Simulation summary

Task: estimate the r²SCAN ΔSCF on r²SCAN+rVV10 geometries result for a surface Ni atom (bonded to 6 Al and 4 Ni, and to C of the adsorbate; 0.1 Å above the adsorbate-free surface's top heavy atom) beside intact adsorbed CF2 on bare, unpassivated (110) NiAl (surface coverage 1.08 nm⁻²) (remark: its lab check passed, but had no case like this; at best metastable, as a reacted form is lower).
Answer: Ni 2p3/2 core-electron binding energy (CEBE) from E$_{F}$ on a scale anchored to one measured line 853.54 eV, Ni 2p3/2 binding energy shift relative to the substrate peak 0.66 eV, Ni 2p3/2 core-level shift excluding final-state screening, relative to the same line of the substrate 0.86 eV and ΔBE_final(Ni 2p3/2) vs. substrate peak -0.20 eV

Task: estimate the RPBE ΔSCF on r²SCAN+rVV10 geometries result for a surface Ni atom (bonded to 4 Si, and to O of the adsorbate; 0.1 Å above the adsorbate-free surface's top heavy atom) beside intact adsorbed acetic acid on NiSi(010) (clean surface, Pnma indexing, b = shortest axis) (surface coverage 0.89 nm⁻²) (remark: its lab check passed, but had no case like this; the thin slab distorts; the surface is metastable, as it has a lower form; its calibration, in a metal, may not carry over; at best metastable, as a reacted form is lower).
Answer: Ni 2p3/2 core-electron binding energy (CEBE) from E$_{F}$ on a scale anchored to one measured line 852.73 eV